Computed values

## reactant complex of the gas-phase ligand exchange W((CH3)3CN)2(N(CH3)2)2 + SiH2Cl2 → W((CH3)3CN)2(N(CH3)2)Cl + SiH2ClN(CH3)2, spin singlet
ωB97X-D3(BJ) results
W-N distance (bond that the reaction breaks): 2.13 Å
W-N Mayer bond order (bond that the reaction breaks): 0.60
Si-Cl distance (bond that the reaction breaks): 2.12 Å
Si-Cl Mayer bond order (bond that the reaction breaks): 0.92
W-Cl distance (bond that the reaction forms): 2.96 Å
W-Cl Mayer bond order (bond that the reaction forms): 0.24

## reaction WOF4 + HN(CH3)2 → WO(N(CH3)2)F3 + HF in the gas phase
ωB97X-D3(BJ) results
W-N distance (new bond in the first product): 1.90 Å
W-N Mayer bond order (new bond in the first product): 1.28
Hirshfeld charge on the W in the first product: 0.88 e
H-F distance (new bond in the second product): 0.93 Å
H-F Mayer bond order (new bond in the second product): 0.97

## gas-phase reaction WF6 + Si(NH2)(OSiH3)3 → W(NH2)F5 + SiF(OSiH3)3, second reactant: a molecular model of an amino group on oxide; surface modeled: silicon oxynitride
ωB97X-D3(BJ) results
W-N distance (new bond in the first product): 1.93 Å
W-N Mayer bond order (new bond in the first product): 1.35
Hirshfeld charge on the W in the first product: 0.92 e
Si-F distance (new bond in the second product): 1.58 Å
Si-F Mayer bond order (new bond in the second product): 1.22
Hirshfeld charge on the Si at the reaction site in the second product: 0.63 e

## gas-phase proton-transfer reaction WO(NH2)F3 + NH3 → WO(NH2)2F2 + HF
ωB97X-D3(BJ) results
W-N distance (new bond in the first product): 1.92 Å
W-N Mayer bond order (new bond in the first product): 1.26
Hirshfeld charge on the W in the first product: 0.84 e
H-F distance (new bond in the second product): 0.93 Å
H-F Mayer bond order (new bond in the second product): 0.97